Simulation summary

crystal & symmetry & method & remark & result \\
\hline
Ca$_{2}$PtAu & P2$_{1}$/m & DFT-r2SCAN & - & ε$_{2}$^inter(0.5 eV) 10; ε$_{2}$^inter(0.75 eV) 7.8; ε$_{2}$^inter(1 eV) 12; ε$_{2}$^inter(1.25 eV) 8.2; ε$_{2}$^inter(1.5 eV) 9.9; ε$_{2}$^inter(2 eV) 15 \\
In$_{2}$AsSe & P4/mmm & DFT-r2SCAN & metallic, and in good metals electrons carry most of the heat & ratio of bulk to shear moduli (K/G) 1.75; longitudinal sound velocity 4.20 km/s; speed of sound (transverse waves) 2.39 km/s; average speed of sound 2.66 km/s; T$_{Debye}$ 276 K; κ$_{min}$ 0.61 W m-1 K-1 \\
YAg(SeO$_{4}$)$_{2}$ & R-3 & DFT-r2SCAN & - & n(Ag 4d) per atom summed over filled states 10; band center ε_4d − E$_{VBM}$ of occupied Ag states -0.61 eV; n(Y 4d) per atom summed over filled states 1.1; band center ε_4d − E$_{VBM}$ of occupied Y states -3.56 eV; n(Se 4p) per atom summed over filled states 1.4; band center ε_4p − E$_{VBM}$ of occupied Se states -5.59 eV \\
Y2Mn3Al & R-3m & DFT-r2SCAN & - & Mn–Mn nearest-neighbor distance 2.78 Å; Mn–Al nearest-neighbor distance 2.79 Å; Y–Al nearest-neighbor distance 3.26 Å \\
Sr$_{2}$Ir$_{4}$Ge$_{3}$As & P-4m2 & DFT-r2SCAN & - & lightness (L*) 77; color coordinate a* 2; colour coordinate b* 8; C* value in CIELAB color space 9 \\
Ni$_{5}$Al & P-62m & DFT-r2SCAN & - & saturation magnetic polarisation J$_{s}$ 0.36 T; degree of spin polarisation at the Fermi energy -54 % \\
CdGa$_{4}$Sb$_{4}$S & R3m & r²SCAN+rVV10 & - & K$_{0}$ 56 GPa \\
FrSm(SeO$_{4}$)$_{2}$ & P-3 & DFT-r2SCAN & - & hole effective mass in the ab plane 7.2 m0; hole mass parallel to the c-axis 12 m0 \\
Ba$_{3}$Bi$_{2}$Te$_{2}$S$_{4}$ & R-3m & r²SCAN shifted to the HSE06 gap+SOC & - & computed absorption onset energy minus bandgap 0.00 eV; energy at which direct absorption first reaches 10 per micrometre 1.60 eV; direct absorption coefficient at 589 nm 19 per μm; ideal solar cell efficiency for a 0.5 μm thick absorber with direct absorption only 10.7 % \\
Ca5AgAu4 & P4/mmm & DFT-r2SCAN & - & ρλ along the worst axis 10.1 ×10⁻¹⁶ Ω m² \\
CoTi3Sn2(PO4)6 & P1 & r²SCAN+U & - & formation enthalpy -2.56 eV per atom \\
MgMnSn & Pnma & DFT-HSE06 & - & computed bandgap 0.00 eV \\